DFT results

| Formula | Space group | Case | Theory | Remark | Result | experiment |
|---|---|---|---|---|---|---|
| rock-salt NaBr | Fm-3m | -3.6% biaxial strain in the (001) plane | HSE06@PBE | - | calculated energy gap 5.5 eV | unstrained NaBr (Fm-3m): band gap 7.7 eV (single crystal) |
| Cs4AlNbBr12 | R-3m | - | GGA-PBE | doubtful: the gap is so narrow that the bands may be inverted | conduction-band effective mass 2.54 m₀ | - |
| Ta3B2Si | P-3m1 | +1.6% uniaxial strain along [0001] | DFT-LDA | - | mean lateral strain ε_lat -0.546 % | - |
| InGa3Sb4 | R3m | - | GGA-PBE | - | cell volume per atom 32 A^3/atom | - |